Zr₄HfCN₄ (R3m) | MACE-MPA-0 (machine-learned potential) | bulk modulus 260 GPa
CuPt-ordered InGaP2 (R3m) | GFN1-xTB (tight binding) | volume 24.1 Å³/atom
MgAl2 (Fd-3m), +0.75% biaxial strain in the (001) plane | MACE-MPA-0 (machine-learned potential) | lowest optical phonon at the zone centre (negative if imaginary) 108.6 cm⁻¹
GaAlN2 (P3m1), -0.8% biaxial strain in the (11-20) plane | DFT-PBE | lattice constant a 3.158 Å | lattice constant c 10.19 Å | density 4.674 g/cm³ | mean distance to the nearest neighbour 1.916 Å | shortest distance from Ga to its first shell of neighbours 1.939 Å | longest distance from Ga to its first shell of neighbours 1.975 Å
Eu4CaO5 (I4/m) | PBE+U | lattice constant a 8.067 Å | lattice constant c 5.115 Å
La2AsF2Cl (P4mm) | PET-MAD-S 1.6 (machine-learned potential) (remark: without LO-TO splitting) | top optical phonon 288 cm-1
K2CO3 (P63/mmc), -1.5% uniaxial strain along [0001] | DFT-PBE | calculated band gap 3.36 eV
SrCaW₂Se₆ (P4/mmm) | PET-OMAD-S (machine-learned potential) (remark: without LO-TO splitting) | top optical phonon 334 cm-1